| Crystal | Symmetry | Method | Hill-averaged shear modulus GH [GPa] | Young's modulus (Voigt–Reuss–Hill average) [GPa] | Voigt-Reuss-Hill Poisson ratio ν_VRH | Polycrystalline P-wave velocity [km s⁻¹] | S-wave velocity of the polycrystalline material [km s⁻¹] | Debye temperature from elastic constants [K] |
|---|---|---|---|---|---|---|---|---|
| Ge₂BiSb₃Te₈ | No. 8 | PET-OMat-S (machine-learned potential) | 8.98 | 24.54 | 0.367 | 2.543 | 1.167 | 124.2 |